Calculated properties

LuFe4Al8 in I4/mmm, neutral Al vacancy (12-fold site), 26-atom cell; HSE06; density of states within about 0.4 eV of the Fermi energy 0.302 states/eV per atom; spin polarization around the Fermi energy -19.46 %; M_tot per cell 18.46 Bohr magnetons; maximum local spin moment 2.596 Bohr magnetons
WMoRu5Co in No. 38; r2SCAN; density of states within about 0.4 eV of the Fermi energy 0.868 states/eV per atom